Within PW91, Ti3F6Br4Cl2 [C2/m, monoclinic] (remark: doubtful: it includes the strain energy of another functional's geometry) is found to have an excess enthalpy over a mechanical mixture of Cmmm TiF2Cl2 and Cmmm TiF2Br2 of -0.016 meV per atom. GeSi4C [P3m1] was studied in PET-MAD-S 1.6 (machine-learned potential) (remark: without LO-TO splitting), where its highest-frequency Γ mode without LO–TO splitting equals 742 cm^-1. PtVSi [P63/mmc, hexagonal] was studied in PBEsol, where its cell volume per atom equals 14 Å3/atom. A neutral Nb antisite on the Ta site in Li2TaNbO6 [R3, rhombohedral] (calculated in a cell of 40 atoms) was studied in PBE0@PBE, where its calculated max. energy gap near E_F equals 6.165 eV and its calculated energy gap between occupied and unoccupied states equals 6.165 eV. Within PBEsol, a neutral B vacancy (4-fold site) in B2NP [P3m1] (36-atom cell, from the pure elements) is found to have an E_f of 0.5 eV. Within optB86b-vdW, the (110) surface plane of TiGeSi [F222, orthorhombic] (film 6.3 angstroms in thickness) is found to have an average DOS within approximately ±0.2 eV of the Fermi level of 0.515 states/eV per atom. The (010) surface plane of Mg2ZnO3 [C2/m, monoclinic] (film 4.5 angstroms in thickness) was studied in PBE+D3(BJ), where its calculated energy band gap equals 0.8 eV. CaPb3 [Pm-3m, cubic] was studied in r2SCAN, where its cell length a equals 4.924 Å, its theoretical density equals 9.204 g/cm^3, its mean nearest-neighbour distance equals 3.482 Å and its Ca–neighbour distance averaged over the 12 closest atoms equals 3.482 Å. Measurements on CaPb3 (Pm-3m) find a = 4.901 Å (Cu3Au type, at 75.2 at.% Pb).